indium monophosphide, Zn_In
functional: hybrid DFT (HSE06)
distance from the Zn atom to its nearest neighbour, P (charge -1): 2.41 Å
displacement of the Zn atom from the lattice site (charge -1): 0.02 Å